Compound	System	Method	Remark	Result
amorphous In-Ga-Zn oxide (In:Ga:Zn = 4:1:1)	In atom (bonded to 5 O; to 6 O without the defect; 2.43 Å from the defect) at an O vacancy (charge 0; the missing O was bonded to 2 In, 1 Ga and 1 Zn; nearest metals Zn at 1.7 Å, Ga at 1.7 Å, In at 2.4 Å, In at 2.4 Å and Ga at 3.3 Å)	LAK on r2SCAN geometries	such values missed their lab check, which had only other elements; a learned potential made the glass	C_Q (e²qQ/h) of ¹¹⁵In 168 MHz
amorphous ternary oxide containing indium and zinc in a mole ratio of 1 to 5	In atom (bonded to 5 O; to 6 O without the defect; 2.47 Å from the defect) at an O vacancy (charge 0; the missing O was bonded to 2 In and 2 Zn; nearest metals In at 1.5 Å, Zn at 2.0 Å, In at 2.5 Å, Zn at 2.5 Å and Zn at 3.3 Å)	HSE06 on r2SCAN geometries	such values missed their lab check, which had only other elements; a learned potential made the glass; includes a lasting rearrangement of the glass	C_Q (e²qQ/h) of ¹¹⁵In -218 MHz
amorphous ternary oxide containing indium and zinc in a mole ratio of 1 to 3	In atom (bonded to 5 O; 3.46 Å from the defect) at interstitial H (charge -1; as H on metal; nearest metals Zn at 1.7 Å, Zn at 1.8 Å, Zn at 2.4 Å, Zn at 3.0 Å and Zn at 3.3 Å)	HSE06 on r2SCAN geometries	such values missed their lab check, which had only other elements; a learned potential made the glass; it may ionize in a larger cell; usually not the lowest form at this charge	C_Q (e²qQ/h) of ¹¹⁵In 156 MHz
amorphous ternary oxide containing indium and gallium in a mole ratio of 3 to 1	In atom (bonded to 5 O at 2.04 to 2.19 Å), melt-quench model no. 5, without defects	r²SCAN	such values missed their lab check, which had only other elements; a learned potential made the glass; the sign means little, as η is near 1	C_Q (e²qQ/h) of ¹¹⁵In 183 MHz; η (EFG) 0.95
amorphous oxide with a metal composition of In:Ga:Zn = 4:2:3	In atom (bonded to 5 O; to 6 O without the defect; 2.40 Å from the defect) at an O vacancy (charge 0; the missing O was bonded to 1 In, 1 Ga and 2 Zn; nearest metals Ga at 1.5 Å, Zn at 1.7 Å, Zn at 2.1 Å, In at 2.4 Å and Zn at 3.4 Å)	HSE06 on r2SCAN geometries	such values missed their lab check, which had only other elements; a learned potential made the glass	C_Q (e²qQ/h) of ¹¹⁵In 280 MHz
amorphous In-Zn oxide (In:Zn = 2:1)	In atom (neighbours O at 2.07, 2.19, 2.22, 2.27 and 2.35 Å; H at 1.83 Å; nearest metal In at 3.12 Å; 1.83 Å from the defect) at interstitial H (charge -1; as H on metal; nearest metals In at 1.8 Å, In at 2.1 Å, In at 2.4 Å, Zn at 3.0 Å and Zn at 3.1 Å)	LAK on r2SCAN geometries	such values missed their lab check, which had only other elements; a learned potential made the glass; usually not the lowest form at this charge	C_Q (e²qQ/h) of ¹¹⁵In -293 MHz; η (EFG) 0.26
amorphous ternary oxide containing indium and gallium in a mole ratio of 1 to 1	In atom (with a share of the trapped electrons; neighbours O at 2.11, 2.15, 2.15, 2.26 and 2.47 Å; nearest metal Ga at 3.06 Å; 2.13 Å from the defect) at an O vacancy (charge 0; the missing O was bonded to 3 In and 1 Ga; nearest metals Ga at 1.6 Å, In at 2.1 Å, In at 2.3 Å, In at 2.6 Å and In at 3.2 Å)	HSE06 on r2SCAN geometries	such values missed their lab check, which had only other elements; a learned potential made the glass	C_Q (e²qQ/h) of ¹¹⁵In 183 MHz; η (EFG) 0.68
amorphous oxide with a metal composition of In:Ga:Zn = 3:2:1	In atom (bonded to 6 O; 2.86 Å from the defect) at interstitial H (charge -1; as a hydroxyl; nearest metals Ga at 2.3 Å, In at 2.3 Å, In at 2.6 Å, In at 2.9 Å and Ga at 2.9 Å)	LAK on r2SCAN geometries	such values missed their lab check, which had only other elements; a learned potential made the glass; it may ionize in a larger cell; metals trap two of the electrons, and in HSE06 such forms are almost never as stable as charge +1	C_Q (e²qQ/h) of ¹¹⁵In 212 MHz
amorphous oxide with a metal composition of In:Ga:Zn = 3:1:1	In atom (bonded to 5 O; to 6 O without the defect; 2.21 Å from the defect) at an O vacancy (charge +2; the missing O was bonded to 3 In; nearest metals In at 2.2 Å, In at 2.5 Å, In at 3.1 Å, Ga at 3.5 Å and In at 3.5 Å)	LAK on r2SCAN geometries	such values missed their lab check, which had only other elements; a learned potential made the glass	C_Q (e²qQ/h) of ¹¹⁵In -144 MHz
amorphous In-Ga oxide (In:Ga = 1:2)	In atom (bonded to 6 O; to 5 O without the defect; 3.36 Å from the defect) at interstitial H (charge -1; as H on metal; nearest metals Ga at 1.5 Å, Ga at 2.8 Å, Ga at 3.0 Å, Ga at 3.3 Å and In at 3.4 Å)	LAK on r2SCAN geometries	such values missed their lab check, which had only other elements; a learned potential made the glass; usually not the lowest form at this charge	C_Q (e²qQ/h) of ¹¹⁵In -177 MHz
amorphous ternary oxide containing indium and zinc in a mole ratio of 1 to 2	In atom (bonded to 6 O; 3.81 Å from the defect) at interstitial H (charge -1; as H on metal; nearest metals Zn at 1.7 Å, Zn at 2.0 Å, In at 2.0 Å, In at 2.8 Å and Zn at 3.3 Å)	HSE06 on r2SCAN geometries	such values missed their lab check, which had only other elements; a learned potential made the glass; it may ionize in a larger cell; usually not the lowest form at this charge	C_Q (e²qQ/h) of ¹¹⁵In -131 MHz
amorphous oxide with a metal composition of In:Ga:Zn = 2:1:2	In atom (neighbours O at 2.09, 2.18, 2.20, 2.22 and 2.33 Å; H at 1.81 Å; nearest metal Zn at 2.89 Å; 1.81 Å from the defect) at an O vacancy holding one H (charge +1; as H on metal; the missing O was bonded to 2 In and 1 Ga; nearest metals In at 2.0 Å, Ga at 2.0 Å, In at 2.1 Å, Ga at 3.2 Å and Zn at 3.6 Å)	LAK on r2SCAN geometries	such values missed their lab check, which had only other elements; a learned potential made the glass; includes a lasting rearrangement of the glass	C_Q (e²qQ/h) of ¹¹⁵In 241 MHz; η (EFG) 0.35
amorphous oxide with a metal composition of In:Ga:Zn = 2:1:3	In atom (bonded to 5 O; to 6 O without the defect; 2.58 Å from the defect) at an O vacancy holding two H (charge 0; as two H on metals; the missing O was bonded to 4 In; nearest metals In at 2.2 Å, In at 2.3 Å, In at 2.4 Å, In at 2.8 Å and Zn at 3.0 Å)	LAK on r2SCAN geometries	such values missed their lab check, which had only other elements; a learned potential made the glass; the sign means little, as η is near 1	C_Q (e²qQ/h) of ¹¹⁵In -196 MHz
amorphous In-Zn oxide (In:Zn = 5:1)	In atom (neighbours O at 2.06, 2.06 and 2.17 Å; H at 1.85 and 1.94 Å; nearest metal In at 3.25 Å; 1.75 Å from the defect) at an O vacancy holding two H (charge 0; as two H on metals; the missing O was bonded to 3 In; nearest metals In at 1.8 Å, In at 2.3 Å, In at 2.4 Å, In at 3.1 Å and In at 3.3 Å)	r²SCAN	such values missed their lab check, which had only other elements; a learned potential made the glass	C_Q (e²qQ/h) of ¹¹⁵In 181 MHz; η (EFG) 0.59
amorphous ternary oxide containing indium and zinc in a mole ratio of 1 to 1	In atom (bonded to 6 O; 3.77 Å from the defect) at an O vacancy (charge +2; the missing O was bonded to 2 In and 2 Zn; nearest metals In at 2.1 Å, In at 2.2 Å, Zn at 2.4 Å, Zn at 2.7 Å and Zn at 3.3 Å)	HSE06 on r2SCAN geometries	such values missed their lab check, which had only other elements; a learned potential made the glass	C_Q (e²qQ/h) of ¹¹⁵In 332 MHz
amorphous oxide with a metal composition of In:Ga:Zn = 2:1:1	In atom (bonded to 5 O; 3.52 Å from the defect) at an O vacancy holding one H (charge -1; as H on metal; the missing O was bonded to 3 In and 1 Zn; nearest metals Zn at 1.7 Å, In at 1.9 Å, In at 2.0 Å, In at 2.4 Å and Ga at 3.7 Å)	LAK on r2SCAN geometries	such values missed their lab check, which had only other elements; a learned potential made the glass; it may ionize in a larger cell; metals trap two of the electrons, and in HSE06 such forms are almost never as stable as charge +1; the sign means little, as η is near 1	C_Q (e²qQ/h) of ¹¹⁵In 132 MHz
amorphous In-Ga oxide (In:Ga = 2:1)	In atom (neighbours O at 2.11, 2.12, 2.17, 2.19, 2.21 and 2.25 Å; nearest metal In at 3.05 Å; 3.69 Å from the defect) at an O vacancy (charge +2; the missing O was bonded to 2 In and 2 Ga; nearest metals In at 1.8 Å, Ga at 2.1 Å, In at 2.2 Å, Ga at 2.6 Å and Ga at 3.4 Å)	LAK on r2SCAN geometries	such values missed their lab check, which had only other elements; a learned potential made the glass; includes a lasting rearrangement of the glass	C_Q (e²qQ/h) of ¹¹⁵In 71 MHz; η (EFG) 0.88
amorphous In-Ga-Zn oxide (In:Ga:Zn = 5:1:6)	In atom (bonded to 4 O; to 5 O without the defect; 2.37 Å from the defect) at an O vacancy (charge 0; the missing O was bonded to 2 In and 1 Ga; nearest metals In at 1.6 Å, Ga at 1.7 Å, In at 2.4 Å, Zn at 3.3 Å and In at 3.6 Å)	LAK on r2SCAN geometries	such values missed their lab check, which had only other elements; a learned potential made the glass; it may ionize in a larger cell	C_Q (e²qQ/h) of ¹¹⁵In -224 MHz
amorphous oxide with a metal composition of In:Ga:Zn = 2:3:1	In atom (bonded to 5 O; 4.00 Å from the defect) at interstitial H (charge -1; as H on metal; nearest metals Ga at 1.9 Å, Ga at 2.0 Å, In at 2.0 Å, Zn at 2.6 Å and In at 3.3 Å)	HSE06 on r2SCAN geometries	such values missed their lab check, which had only other elements; a learned potential made the glass; usually not the lowest form at this charge	C_Q (e²qQ/h) of ¹¹⁵In 114 MHz
amorphous oxide with a metal composition of In:Ga:Zn = 1:2:1	In atom (bonded to 6 O at 2.07 to 2.50 Å), melt-quench model no. 6, without defects	HSE06 on r2SCAN geometries	such values missed their lab check, which had only other elements; a learned potential made the glass	C_Q (e²qQ/h) of ¹¹⁵In 399 MHz
amorphous oxide with a metal composition of In:Ga:Zn = 1:4:1	In atom (neighbours O at 2.08, 2.16, 2.20, 2.34 and 2.43 Å; H at 1.84 Å; nearest metal Ga at 3.19 Å; 1.84 Å from the defect) at an O vacancy holding one H (charge -1; as H on metal; the missing O was bonded to 1 In, 2 Ga and 1 Zn; nearest metals Zn at 2.1 Å, In at 2.2 Å, Ga at 2.2 Å, Ga at 2.8 Å and Zn at 3.1 Å)	HSE06 on r2SCAN geometries	such values missed their lab check, which had only other elements; a learned potential made the glass; it may ionize in a larger cell; metals trap two of the electrons, and in HSE06 such forms are almost never as stable as charge +1	C_Q (e²qQ/h) of ¹¹⁵In 355 MHz; η (EFG) 0.27
amorphous InGaZnO4 of low density (5.53 g/cm³)	In atom (bonded to 5 O; 3.90 Å from the defect) at interstitial H (charge -1; as H on metal; nearest metals Ga at 1.5 Å, Ga at 2.7 Å, Ga at 2.8 Å, Ga at 3.2 Å and Zn at 3.3 Å)	LAK on r2SCAN geometries	such values missed their lab check, which had only other elements; a learned potential made the glass; usually not the lowest form at this charge; includes a lasting rearrangement of the glass	C_Q (e²qQ/h) of ¹¹⁵In 283 MHz
amorphous oxide with a metal composition of In:Ga:Zn = 10:1:1	In atom (bonded to 6 O; 3.79 Å from the defect) at an O vacancy holding two H (charge 0; as two H on metals; the missing O was bonded to 3 In and 1 Ga; nearest metals Ga at 1.8 Å, In at 2.3 Å, In at 2.4 Å, In at 2.5 Å and In at 3.6 Å)	LAK on r2SCAN geometries	such values missed their lab check, which had only other elements; a learned potential made the glass; includes a lasting rearrangement of the glass	C_Q (e²qQ/h) of ¹¹⁵In 232 MHz
amorphous oxide with a metal composition of In:Ga:Zn = 5:1:3	In atom (bonded to 6 O; to 5 O without the defect; 2.56 Å from the defect) at interstitial H (charge -1; as a hydroxyl; nearest metals Zn at 2.6 Å, Zn at 2.6 Å, In at 2.6 Å, In at 2.6 Å and Ga at 2.7 Å)	LAK on r2SCAN geometries	such values missed their lab check, which had only other elements; a learned potential made the glass; metals trap two of the electrons, and in HSE06 such forms are almost never as stable as charge +1; includes a lasting rearrangement of the glass	C_Q (e²qQ/h) of ¹¹⁵In -104 MHz